Calculated properties

A surface Ge atom (bonded to 3 Ge, and to N of the adsorbate; 0.5 Å below the adsorbate-free surface's top heavy atom) beside the adsorbed product of the step ZrCp(NMe2)3 → Zr(C5H5)(NMe2)2* + NMe2* on clean (100) surface of germanium with p(2×2) ordering of buckled dimers (coverage = 0.78/nm2) was studied in r2SCAN on r2SCAN+rVV10 geometries (remark: the product may have lower forms), where its Bader atomic charge q(Ge) in the electronic ground state equals 0.28 e and its final-state Bader charge of Ge, including the core-hole charge equals 0.07 e.

Ge<sub>i</sub> in Mo<sub>2</sub>C (molybdenum carbide) in Pbcn was studied in r2SCAN, where its q<sub>Bader</sub>(Ge) equals -0.25 e, its magnetic moment on the Ge atom equals 0 μ_B, its defect relaxation volume equals 16.2 Å^3, its nearest Ge–Mo separation equals 2.36 Å and its nearest Ge–C separation equals 2.37 Å.